With r2SCAN, we obtain for B1 Co2 Fe1 (Pnma) (-1.2% biaxial strain in the (010) plane) a longest distance from Fe to its first shell of neighbours of 2.124 Å and a strain normal to the (010) plane of 1.092 %.
Calculations on Co2 Fe5 Ni1 (Cmm2) (+1% uniaxial strain along [100]) with PBEsol yield a longest distance from Fe to its first shell of neighbours of 2.440 Å and a mean transverse strain of -0.438 %.
Calculations on Ti4NbMo3Fe4 (P2/m) (at 16 GPa) with r2SCAN yield a longest distance from Fe to its first shell of neighbours of 2.968 Å and a change in volume of -6.548 %.
With r2SCAN, we obtain for Fe1 Sb1 Se1 (P21/c) (-1.2% biaxial strain in the (001) plane) a longest distance from Fe to its first shell of neighbours of 2.808 Å and a strain normal to the (001) plane of 0.488 %.
Calculations on Fe2Pd3Ni3 (Pmmm) (-2% biaxial strain in the (001) plane) with PBEsol yield a longest distance from Fe to its first shell of neighbours of 2.671 Å and a strain normal to the (001) plane of 2.377 %.
With PBEsol, we obtain for Fe1 Ni5 (Cmmm) a longest distance from Fe to its first shell of neighbours of 2.463 Å.
Calculations on MnFe4 (C2/m) (+1.2% biaxial strain in the (001) plane) with PBEsol yield a longest distance from Fe to its first shell of neighbours of 2.472 Å and a strain normal to the (001) plane of -0.735 %.
Calculations on Fe3Cu5 (P2/m) (at 16 GPa) with PBEsol (remark: doubtful) yield a longest distance from Fe to its first shell of neighbours of 2.518 Å and a change in volume of -7.611 %.
With r2SCAN, we obtain for Fe3 Mn2 Ni1 Pt2 (Pmm2) (at 6 GPa) (remark: not the ground state) a longest distance from Fe to its first shell of neighbours of 2.811 Å and a change in volume of -3.436 %.
Calculations on Fe2 Sb3 (R-3c) (+1.5% biaxial strain in the (0001) plane) with PBEsol (remark: doubtful) yield a longest distance from Fe to its first shell of neighbours of 2.570 Å.
With HSE06, we obtain for orthorhombic FeSi2 (-3% biaxial strain in the (010) plane) a longest distance from Fe to its first shell of neighbours of 2.402 Å and a strain normal to the (010) plane of 1.631 %.
With r2SCAN, we obtain for Rh2O3(II)-type Fe2O3 (Pbcn) (-0.75% biaxial strain in the (100) plane) a longest distance from Fe to its first shell of neighbours of 2.186 Å and a strain normal to the (100) plane of 0.848 %.
Calculations on Fe5 Pd1 Pt4 (Pmmm) with PBEsol yield a longest distance from Fe to its first shell of neighbours of 2.705 Å.
With PBEsol, we obtain for CoFe7B4 (Amm2) a longest distance from Fe to its first shell of neighbours of 2.656 Å.
With PBEsol, we obtain for Ca1 Fe1 Si2 (Cmcm) (at 2.5 GPa) a longest distance from Fe to its first shell of neighbours of 2.329 Å and a change in volume of -2.477 %.
With PBEsol, we obtain for Co4 Fe4 Ni1 Pt1 (Amm2) (-4.5% uniaxial strain along [001]) a longest distance from Fe to its first shell of neighbours of 2.553 Å and a mean transverse strain of 1.784 %.
With r2SCAN, we obtain for Fe2 In1 Y2 (Cmmm) a longest distance from Fe to its first shell of neighbours of 2.098 Å.